Computed values

Within PBEsol+DMFT, L12-ordered CoPt3 (+1.5% uniaxial deformation along [110], cell otherwise fixed) is found to have a largest lasting moment of a d shell in the paramagnet of 1.780 μB and a largest instantaneous moment of a d shell of 1.985 μB.
Pd3Se2 [R32] was studied in HSEsol, where its density of states within about 0.2 eV of the Fermi level equals 0.276 states/eV per atom, its shear modulus (Hill average) equals 37.66 GPa, its Young's modulus (Hill average) equals 101.3 GPa, its elastic constant C11 equals 166.7 GPa, its elastic constant C12 equals 108.8 GPa and its elastic constant C13 equals 65.49 GPa.
LiTiPt6 [P4/mmm] was studied in DFT-r2SCAN, where its density equals 17.36 g/cm³, its mean distance to the nearest neighbour equals 2.738 Å, its lattice constant a equals 3.901 Å, its lattice constant c equals 7.702 Å and its mean distance from the Li site to its 12 nearest neighbours equals 2.743 Å.
trigonal Al2Co3Mn [P-3m1, #164] was studied in MS1, where its density of states within about 0.4 eV of the Fermi level equals 0.404 states/eV per atom, its spin polarisation near the Fermi level equals 56.69 % and its largest spin moment on one atom equals 2.868 μB.
Li6PO5I [F-43m] was studied in SevenNet-0 (machine-learned potential), where its shear modulus (Hill average) equals 28.43 GPa, its Young's modulus (Hill average) equals 71.85 GPa, its elastic constant C11 equals 90.67 GPa, its elastic constant C12 equals 30.61 GPa, its elastic constant C44 equals 27.42 GPa and its Poisson's ratio (Hill average) equals 0.264.
Within DFT (LDA), Ca2Al2Se5 [P-3m1] is found to have a calculated smallest direct gap of 0.745 eV.
kyanite (Al2O5Si) (-2.4% uniaxial deformation along [100], cell otherwise fixed) was studied in PET-OMAD-S (machine-learned potential), where its energy relative to the unstrained cell equals 6.307 meV/atom and its uniaxial stress, positive in tension equals -9.302 GPa.
Within DFT (LDA), mu-Nb6Co7 [R-3m] is found to have a density of states within about 0.4 eV of the Fermi level of 1.430 states/eV per atom and a largest spin moment on one atom of 0.000 μB.